Calculations on rhombohedral CSiTi$_{2}$ in R3m with PET-OMat-S (machine-learned potential) (remark: without LO-TO splitting) yield a highest-frequency Γ mode without LO–TO splitting of 631 cm-1. Calculations on ottemannite (ditin trisulfide) (+0.5% uniaxial strain along [010]) with PBEsol0 (remark: without LO-TO splitting) yield a highest-frequency Γ mode without LO–TO splitting of 334 cm-1.